vdW-DF2 gives EtSH adsorbed on bare WC(0001), ending in W (coverage 1.14 per nm², intact) (remark: at best metastable, as a reacted form is lower in r2SCAN+rVV10) a d_min(S_ads-W_surf) of 2.54 Å.